Calculated properties

Calculations on ZnC6H2O4N2·2H2O in P-1, No. 2 with r2SCAN+rVV10 shifted to the HSE06 gap yield an index of refraction at 589 nm along a principal axis tilted 52° from a of 1.50, a refractive index at 16° from [001] at a wavelength of 589 nm of 1.87 and a refractive index n at 36° from [010] (λ = 589 nm) of 1.96.

Calculations on DyPr2Tl3Te6 in C2/m, No. 12 with r2SCAN+rVV10 shifted to the HSE06 gap yield a refractive index along the b axis at 589 nm of 3.59, an index of refraction at 589 nm along a principal axis tilted 19° from a of 3.59 and a refractive index at 37° from [001] at a wavelength of 589 nm of 3.61.

With r2SCAN shifted to the HSE06 gap with spin–orbit coupling, we obtain for BiTlLi2Cl6 in R-3, No. 148 an ordinary-ray index of refraction at a wavelength of 589 nm of 2.01 and a refractive index n in the crystallographic c direction at λ = 589 nm of 2.03.

With r2SCAN+rVV10 shifted to the HSE06 gap, we obtain for UIBr2 in Cmcm, No. 63 a refractive index for 589 nm light polarised parallel to the a-axis of 2.83, a refractive index along the b axis at 589 nm of 2.24 and a refractive index n in the crystallographic c direction at λ = 589 nm of 2.29.

With r2SCAN shifted to the HSE06 gap with spin–orbit coupling, we obtain for BiCdI in P21/m a refractive index along the b axis at 589 nm of 2.93, an index of refraction at 589 nm along a principal axis tilted 28° from a of 3.25 and a refractive index at 14° from [001] at a wavelength of 589 nm of 4.31.

With r2SCAN shifted to the HSE06 gap with spin–orbit coupling, we obtain for YMgNpO6 in P-31c an ordinary-ray index of refraction at a wavelength of 589 nm of 2.22 and a refractive index n in the crystallographic c direction at λ = 589 nm of 2.13.

Calculations on Mn12O7F17 in P1, No. 1 with r2SCAN+U shifted to the HSE06 gap yield a refractive index n at 48° from [010] (λ = 589 nm) of 1.72, a refractive index at 28° from [001] at a wavelength of 589 nm of 1.91 and a refractive index n at 47° from [010] (λ = 589 nm) of 2.79.

With r2SCAN shifted to the HSE06 gap, we obtain for Y6MoO12 in R-3 an ordinary-ray index of refraction at a wavelength of 589 nm of 2.16 and a refractive index n in the crystallographic c direction at λ = 589 nm of 2.12.

Calculations on UCaNaBr6 in P-31c, No. 163 with r2SCAN+U shifted to the HSE06 gap yield an ordinary-ray index of refraction at a wavelength of 589 nm of 1.85 and a refractive index n in the crystallographic c direction at λ = 589 nm of 1.82.

Calculations on NaLiS in P4/nmm with r2SCAN shifted to the HSE06 gap yield an ordinary-ray index of refraction at a wavelength of 589 nm of 1.99 and a refractive index n in the crystallographic c direction at λ = 589 nm of 2.01.

With r2SCAN+U shifted to the HSE06 gap, we obtain for Ce3CI5 in P-1 a refractive index n at 19° from [010] (λ = 589 nm) of 2.60, an index of refraction at 589 nm along a principal axis tilted 44° from a of 2.87 and a refractive index at 46° from [001] at a wavelength of 589 nm of 3.13.

Calculations on BiAsSe3 in P2_1/m, No. 11 with r2SCAN+rVV10 shifted to the HSE06 gap yield an index of refraction at 589 nm along a principal axis tilted 5° from a of 4.45, a refractive index along the b axis at 589 nm of 5.82 and a refractive index at 589 nm nearly normal to the ab plane of 5.55.